Simulation summary

Formula, Symmetry, Case, Theory, Remark, Result
Ni2AuSi, P4/mmm, on the lattice of Ni2AuGa, r²SCAN, -, ⟨dNN⟩ 2.609 angstrom; average distance from the Si site to its 12 nearest neighbors 2.636 angstrom
AsP3Te6, Pm, -, r²SCAN+D3(BJ), "doubtful: the cells may differ in a second way, such as a distortion that only some of them made, so their differences needn't come from the stated change", ⟨dNN⟩ 2.595 angstrom; As–neighbour distance averaged over the 6 closest atoms 2.901 angstrom; P–neighbour distance averaged over the 6 closest atoms 2.874 angstrom
AlO, Imm2, on the lattice of GaO, PBEsol, -, ⟨dNN⟩ 1.834 angstrom; average distance from the Al site to its 3 nearest neighbors 1.850 angstrom
CdSi, Pnma, on the lattice of MgSi, r²SCAN, -, ⟨dNN⟩ 2.473 angstrom; average distance from the Cd site to its 6 nearest neighbors 2.873 angstrom